Crystal	System	Theory	Remark	Transition level above valence band of orthorhombic Hf0.5Zr0.5O2 (+1/0) [eV]	Transition level above valence band of orthorhombic Hf0.5Zr0.5O2 (0/-1) [eV]
O vacancy with added H near the interface of orthorhombic Hf0.5Zr0.5O2(100) on amorphous SiO2	5.7 Å into the a-SiO2 from interface 1	TASK	one site in one model; the same calculation in HSE06 missed its lab check	3.94	5.03